Calculated properties

C on O's site next to Sr on Hf's site in monoclinic HfO2 (space group P21/c) (charge -1, spin 1/2, on the O site with 3 Hf at a mean 2.08 Å, about C1 symmetry, nucleus: Hf with 7 O at 2.05 to 2.21 Å, 3.04 Å from the atom with the most spin) was studied in r2SCAN on HSE06 geometries (remark: the isotropic part lacks core polarization), where its A_iso(¹⁷⁷Hf) equals 8.21 MHz and its dipolar ¹⁷⁷Hf hyperfine coupling constant T (A∥ = a_iso + 2T) equals 0.85 MHz.